Cu3Zn3P4 in P-43m by PET-OMAD-S (machine-learned potential) => modulus of rigidity (Hill average) 30.15 GPa, Young's modulus E in the Hill approximation 81.93 GPa, elastic constant C11 130.7 GPa, elastic constant C12 79.73 GPa, elastic constant C44 33.74 GPa
zinc-blende Si0.5Ge0.5 by MACE-MPA-0 (machine-learned potential) => modulus of rigidity (Hill average) 42.90 GPa, Young's modulus E in the Hill approximation 108.1 GPa, elastic constant C11 115.4 GPa, elastic constant C12 55.05 GPa, elastic constant C44 54.32 GPa
ordered GaP0.5As0.5 in #156, in the unit cell of In2PAs by GFN1-xTB (tight binding) => modulus of rigidity (Hill average) 26.13 GPa, Young's modulus E in the Hill approximation 59.68 GPa, elastic constant C11 65.94 GPa, elastic constant C12 12.32 GPa, elastic constant C13 6.75 GPa, elastic constant C33 66.53 GPa
Hg6Pb2SeSTe6 in #160 by PET-OMat-S (machine-learned potential) => modulus of rigidity (Hill average) 5.12 GPa, Young's modulus E in the Hill approximation 14.47 GPa, elastic constant C11 36.85 GPa, elastic constant C12 21.01 GPa, elastic constant C13 22.13 GPa, elastic constant C33 49.95 GPa
fluorite-type Sn2Pt by PET-OMat-S (machine-learned potential) => modulus of rigidity (Hill average) 4.79 GPa, Young's modulus E in the Hill approximation 14.12 GPa, elastic constant C11 115.7 GPa, elastic constant C12 80.66 GPa, elastic constant C44 1.17 GPa, Poisson's ratio from the Hill-averaged bulk and shear moduli 0.474
NbTaC in #164 by MACE-MPA-0 (machine-learned potential) => modulus of rigidity (Hill average) 104.7 GPa, Young's modulus E in the Hill approximation 277.0 GPa, elastic constant C11 431.8 GPa, elastic constant C12 165.5 GPa, elastic constant C13 171.6 GPa, elastic constant C33 462.1 GPa
ordered AlP0.75Sb0.25 in #38 by MACE-MPA-0 (machine-learned potential) => modulus of rigidity (Hill average) 37.92 GPa, Young's modulus E in the Hill approximation 98.90 GPa, Poisson's ratio from the Hill-averaged bulk and shear moduli 0.304, empirically estimated Vickers hardness 5.726 GPa, longitudinal acoustic velocity (polycrystalline average) 6.736 km s⁻¹, aggregate shear-wave velocity VS 3.575 km s⁻¹
Nb4C3N in #221 by PBE => modulus of rigidity (Hill average) 196.1 GPa, Young's modulus E in the Hill approximation 484.1 GPa, elastic constant C11 667.8 GPa, elastic constant C12 121.7 GPa, elastic constant C44 156.8 GPa, Poisson's ratio from the Hill-averaged bulk and shear moduli 0.234